Formula  Case  Functional  Remark  Result
amorphous multicomponent oxide with In, Ga and Zn cations in a mole ratio of 1:1:2  Ga atom (neighbours O at 1.78, 1.87, 1.87 and 1.90 Å; nearest metal Ga at 2.81 Å), sample 1, generated by quenching, no defect introduced  r2SCAN ΔSCF  not checked against measurements; a learned potential made the glass  Ga 2p core-level shift (CLS) from the mean Ga binding energy in the pristine film -0.01 eV
t-phase Hf0.5Zr0.5O2 (space group P42/nmc) with 6.25 cation% Ge  fully relaxed, single Hf15Zr15Ge2O64 SQS  HSE06  not checked against measurements; the tetragonal cell is distorted, and is tetragonal only on average; the cell is held, and may deform if free  average ion-clamped dielectric constant ε∞ 4.53
aqueous-phase acid hydrolysis by H3O⁺ of the Si–O linkage in tin silicate modeled as the cluster Si(OH)3-OSn(OH)3  3 additional explicit water molecules, 1 M etchant, associative mechanism  LC-ωPBE-D3(BJ)/SMD//B3LYP-D4  this method missed its lab check; the metal has fewer neighbors than in many solids, so may react far more easily than its film; the metal may hold too few waters; forms with a further bridge, which can be much lower, were left out  Gibbs energy of activation at 25 °C taken as the largest increase from the reactants or any preceding minimum 60.4 kJ/mol; log10 of the reaction rate per bond in 1/s from the Eyring equation at 25 °C with 1 M etchant 2.2
W (110), bare  reaction HfCp(NMe2)3 → C11H22HfN3* + H* (by C-H scission; HfCp(NMe2)3 = (cyclopentadienyl)tris(dimethylamido)hafnium) at a full inhibitor layer of trimethoxy(propyl)silane (bound by Si(nPr)(OMe)3 → SiC5H13O2* + CH2O* + ½ H2; 2.0 per nm²), 1.48 nm² slab cell, gas phase at 10 Pa  transition-state theory on rev-vdW-DF2//r2SCAN+rVV10  not checked against measurements; the inhibitors move aside, over an unknown barrier; with estimated vibrations  Arrhenius activation energy for reaction from the adsorbed state (250 °C) 1.60 eV; log10 of the forward rate constant from the adsorbed state (s⁻¹) at 250 °C -7.2; log10 of the fraction of impinging molecules that react at 250 °C -19.5
reactant complex of the gas-phase reaction Hf(CH3O)(MeCp)2(CH3) + Si(OH)(NH2)3 → Hf(OSi(NH2)3)(MeCp)2(CH3) + CH3OH  singlet; second reactant: a molecular model of a silanol on nitride; surface modeled: silicon nitride  ωB97X-D3(BJ)  -  r(Hf–O) of the scissile bond 1.97 angstrom; Hf-O MBO (bond broken on reaction) 0.88; r(H–O) of the scissile bond 0.98 angstrom; H-O MBO (bond broken on reaction) 0.84; hafnium–oxygen distance for the bond that the reaction forms 3.92 angstrom; Mayer bond order of the Hf–O bond formed in the reaction 0.05
amorphous InGaZnO4 of low density (4.75 g/cm³)  In atom (neighbours O at 2.06, 2.07, 2.18, 2.22 and 2.27 Å; nearest metal Ga at 3.07 Å; 5.11 Å from the defect) at an O vacancy (charge +1; the missing O was bonded to 1 In, 2 Ga and 1 Zn; nearest metals Ga at 1.9 Å, Ga at 2.1 Å, In at 2.3 Å, Zn at 2.5 Å and Ga at 2.9 Å)  LAK on r2SCAN geometries  a learned potential made the glass; this form is never the stable one in HSE06  integrated s spin density within the atom's PAW sphere 0.005 electrons; p-orbital spin population in the atom's PAW sphere 0.001 electrons; l = 2 spin population in the atom's PAW augmentation sphere 0.001 electrons
hydroxylated monoclinic ZrO2(-111), with 4.5 bridging OH per nm²  reaction MoCl5 → MoCl4* + Cl* at a full inhibitor layer of acetylacetone (enol) (bound by Hacac + OH* → C5H7O2* + H2O; 3.0 per nm²), 1.33 nm² cell, gas at 10 Pa  transition-state theory on optB88-vdW//r2SCAN+rVV10  not checked against measurements; an unconfirmed saddle; the adsorbed precursor is ionized, so this holds only at about one per cell; the product can fall back, so it assumes a further step that takes 1 s; with estimated vibrations  log₁₀ of the net reaction rate per surface site (s⁻¹) at 250 °C, side reactions ignored -17.0; log₁₀ of the net reaction rate per surface site (s⁻¹) at 400 °C, side reactions ignored -16.3; log₁₀ of the net reaction rate per surface site (s⁻¹) at 550 °C, side reactions ignored -15.8
a free-standing (001) film of 6 cation layers cut from polar orthorhombic (Pca21) HfO2  polar axis c, 1×2 cell, with 1 × (OH⁻ added on the positive face and H⁺ added on the negative face) per 52 Å² cell  HSE06 on r2SCAN+rVV10 geometries  not checked against measurements; sensitive to the arrangement of H; the k-mesh can miss a band edge  ionization energy at the positive polar face 8.80 eV; ionisation potential at the negatively polarised face 8.00 eV; electron affinity (EA) on the face with positive polarisation charge 3.39 eV; EA of the negatively polarized surface 2.59 eV; calculated VBM–CBM gap (counting any surface states) 5.40 eV
amorphous multicomponent oxide with In, Ga and Zn cations in a mole ratio of 3:1:1  Zn atom (bonded to 4 O at 1.92 to 2.03 Å), sample 1, generated by quenching, no defect introduced  HSE06 on r2SCAN geometries  such values missed their lab check; a learned potential made the glass  ⁶⁷Zn quadrupolar coupling constant C_Q 14.6 MHz
reaction Rh(acac)(CO)2* → Rh(CH3C(O)CHC(CH2)O)(CO)2* + H* on Rh(111)  acac: acetylacetonate  rev-vdW-DF2  this method puts whole depositions too far uphill  reaction energy with each species adsorbed separately -0.44 eV
anatase cell of 8 TiO2 units with 2 In and 2 Ta occupying Ti positions  most stable configuration found, cell and ions fully relaxed, P-1 symmetry, ideal anatase axes (a ≤ b), single-domain response at fixed strain, T = 0 K  LDA  the same calculation in r2SCAN+rVV10 missed its lab check  orientationally averaged static dielectric constant 39.4; static dielectric constant along a 58.2; static κ along the b axis 43.2; zero-frequency relative permittivity for E ∥ c 16.7
wz-AlN:Zn,Ta with 8.33% Zn and 4.17% Ta as percentages of all cation sites  stress-free, Al42Zn4Ta2N48 SQS supercell, one configuration, monodomain  LDA  not checked against measurements  stress-form piezoelectric constant (e33) 1.74 C/m²; stress-form piezoelectric constant (e31) -0.64 C/m²; stress-form piezoelectric constant (e15) -0.35 C/m²; effective thin-film piezoelectric coefficient e31,f -1.26 C/m²
4H-SiC  Au_i, N↑ − N↓ equivalent to 1 μB at q = 0 and 0 μB at q = -1, higher-lying local minimum at q = 0  r2SCAN  one charge is never the lowest (negative U)  mass-weighted displacement ΔQ between charge states 0 and -1 1.62 amu^½ Å; largest atomic displacement between the 0 and -1 charge states 0.13 angstrom
a proton bound to O at the 180° domain wall on (010) in polar orthorhombic (Pca21) HfO2  with the tetragonal pattern reversed and the polar layers in register, which is locally Pbca, charge +1, defect at (0.25, 0.75, 0.25) of the non-polar parent's cell, 3-fold O site, one defect per 53 Å² of wall, wall moving with oxygen staying in its cation tetrahedron  HSE06 on r2SCAN+rVV10 geometries  not checked against measurements; a lower path may be missing; uncorrected for its images' field, which can attract the wall  energy barrier for the DW to step through the point defect, easy direction of motion 2.383 eV; barrier to the wall stepping through the defect in the less favourable direction 2.433 eV; Ea for domain-wall motion past the defect (overall, easy direction) 2.417 eV; Ea for domain-wall motion past the defect (overall, hard direction) 2.433 eV
lanthanum-doped zinc blende GaN, 25 at.% on the cation sublattice  fully relaxed, single Ga36La12N48 SQS  r2SCAN+rVV10  -  volume per cation 26.69 Å³
silicon atom in place of scandium at the Σ5 [001](310) symmetric tilt grain boundary in L12 Al3Sc  replacing Sc at the most compressed boundary site, coverage of one solute atom per 1.06 nm²  r2SCAN  not checked against measurements  E_seg relative to a substitutional site in bulk Al3Sc (negative if bound) -0.29 eV
e + WSF4 → S + WF4+ + 2e (dissociative ionization, gas phase)  -  CCSD(T)//ωB97X-D3(BJ)  not checked against measurements  thermochemical threshold Eth(0 K) 13.95 eV
the gas-phase reaction AlMe2Cl → AlMe2 + Cl  -  CCSD(T)//PBE0-D3(BJ)  not checked against measurements  DH_298 (bond dissociation enthalpy) 509.1 kJ/mol
reaction CH2CHC* → CH2* + CHC* on Co/Si-terminated CoSi(100) precovered with 9.4 SiCl per nm²  1.17 nm² surface supercell  r2SCAN+rVV10//rev-vdW-DF2  not checked against measurements; the layer rearranges into a higher form than its reference, and a lower one may exist; the slab's lower magnetic state isn't used  reaction energy with each species adsorbed separately 0.26 eV
gaseous CF2CFCF2  name: pentafluoroallyl radical  ωB97X-D3(BJ)  -  lowest Hirshfeld atomic spin density among the C atoms -0.05; most positive spin population of an individual carbon atom from Hirshfeld analysis 0.39
an isolated pair of neutral Kr and Rb atoms  lowest electronic state found, relative to the separate atoms  scalar-relativistic Hartree-Fock  not checked against measurements  pair interaction energy at an interatomic distance of 0.7 Å 680.9 eV; pair interaction energy at an interatomic distance of 0.8 Å 429.5 eV; pair interaction energy at an interatomic distance of 0.9 Å 287.0 eV; pair interaction energy at an interatomic distance of 1 Å 197.3 eV; pair interaction energy at an interatomic distance of 1.1 Å 138.1 eV; pair interaction energy at an interatomic distance of 1.2 Å 98.70 eV
N-decorated O vacancy near the interface of amorphous SiO2 on amorphous InGaZnO4  z = 1.2 Å into amorphous InGaZnO4, with z = 0 at interface 2  HSE06  one site in one model; this method missed its lab check  isotropic hyperfine coupling constant A_iso of the 14N nucleus with the most spin density, charge state +2 37.5 MHz
an isolated pair of neutral Ti and Tl atoms  lowest electronic state found, spin-unrestricted  scalar-relativistic LDA  unlike r2SCAN's  net number of unpaired spins at a separation of 1.6 Å 3
amorphous multicomponent oxide with In, Ga and Zn cations in a mole ratio of 10:1:1  In atom (bonded to 5 O at 2.10 to 2.22 Å), sample 1, generated by quenching, no defect introduced  LAK on r2SCAN geometries  such values missed their lab check, which had only other elements; a learned potential made the glass  indium-115 quadrupolar coupling C_Q -114 MHz